DFT results

Calculations on L12 PdCu3 in Pm-3m (+1.5% uniaxial strain along [110]) with r2SCAN meta-GGA yield a theoretical density of 9.877 g/cm3, a mean NN distance of 2.597 Å, a minimum first-shell distance around Pd of 2.597 Å, a maximum first-shell Pd–neighbour separation r_max of 2.639 Å and a ⟨ε⊥⟩ of -0.515 %.

Calculations on Rh3Al3Si in R-3m with r2SCAN meta-GGA yield a theoretical density of 6.867 g/cm3, a mean NN distance of 2.529 Å, an a of 8.239 Å, a cell length c of 5.156 Å and a ⟨dNN⟩ (Rh site, 8-fold coordination) of 2.541 Å.

With r2SCAN meta-GGA, we obtain for CoIn3Ni4 in P4/mmm a theoretical density of 9.359 g/cm3, a mean NN distance of 2.614 Å, an a of 3.050 Å, a cell length c of 12.17 Å and a ⟨dNN⟩ (In site, 12-fold coordination) of 2.802 Å.

Calculations on Sn2ZrSeTe5 in P3m1 with r2SCAN+D3(BJ) yield a theoretical density of 6.222 g/cm3, a mean NN distance of 2.889 Å, an a of 4.022 Å and a ⟨dNN⟩ (Sn site, 6-fold coordination) of 2.889 Å.

Calculations on LiCuSe in P63/mmc with DFT (PBEsol) yield a theoretical density of 5.090 g/cm3, a mean NN distance of 2.523 Å, an a of 4.042 Å, a cell length c of 6.892 Å and a ⟨dNN⟩ (Li site, 12-fold coordination) of 2.901 Å.

Calculations on Hf2Al2C3 in C2/m with r2SCAN meta-GGA yield a theoretical density of 8.431 g/cm3, a mean NN distance of 2.078 Å, an a of 10.81 Å, a unit-cell parameter b of 3.235 Å, a cell length c of 5.289 Å and a conventional-cell β of 107.8 deg.

Calculations on manganese monogermanide (MnGe) in P213 (+1.5% [001] uniaxial strain) with DFT (PBEsol) yield a theoretical density of 8.196 g/cm3, a mean NN distance of 2.390 Å, a minimum first-shell distance around Ge of 2.390 Å, a maximum first-shell Ge–neighbour separation r_max of 2.923 Å and a ⟨ε⊥⟩ of -0.333 %.

With r2SCAN+D3(BJ), we obtain for C21H12OTe2 in P2/c (remark: doubtful: the cells may differ in a second way, such as a distortion that only some of them made, so their differences needn't come from the stated change) a theoretical density of 2.167 g/cm3, an a of 15.71 Å, a unit-cell parameter b of 6.724 Å, a cell length c of 7.823 Å and a conventional-cell β of 96.59 deg.

With r2SCAN meta-GGA, we obtain for MgCu2O3 in Cmmm a theoretical density of 5.362 g/cm3, a mean NN distance of 1.935 Å, an a of 3.882 Å, a unit-cell parameter b of 10.89 Å, a cell length c of 2.922 Å and a ⟨dNN⟩ (Mg site, 8-fold coordination) of 2.324 Å.

With DFT (PBEsol), we obtain for Nb2MnSe4 in C2/m (collinear AFM, moments changing sign from one (110) plane to the next) a theoretical density of 6.949 g/cm3 and a mean NN distance of 2.560 Å.

Calculations on GeSnC in I-4m2 with r2SCAN meta-GGA yield a theoretical density of 6.023 g/cm3, a mean NN distance of 2.231 Å, an a of 3.317 Å, a cell length c of 20.38 Å and a ⟨dNN⟩ (Sn site, 2-fold coordination) of 2.164 Å.

With HSE06 hybrid DFT, we obtain for Sr2SbI in R-3m a theoretical density of 4.357 g/cm3, a mean NN distance of 3.349 Å, an a of 4.861 Å, a cell length c of 23.68 Å and a ⟨dNN⟩ (Sb site, 6-fold coordination) of 3.256 Å.